Computed values

α-cristobalite SiO2(101) with 4.9 single silanols per nm², band of the antisymmetric N-C stretch of CH3 bonded to N (mixed with the rock of CH3 bonded to N; skeletal bend at Si bonded to two C, N and O; one mode per cell) at the reacting site after the step O-H* + SiMe2(NMe2)2 → O-SiMe2(NMe2)* + HNMe2, 1.6 nm² cell; PBEsol (remark: the product may have lower forms); mean length of the bonds involved in the stretch 1.468 Å
Si(100)-(2×1), with one H on each dimer atom, band of the Si-H stretch of SiH bonded to three Si (one mode per cell) at the reacting site after the step Si-H* + SiMe3Cl → Si-SiMe3* + HCl, 1.2 nm² cell; PBEsol (remark: the product may have lower forms); mean length of the bonds involved in the stretch 1.506 Å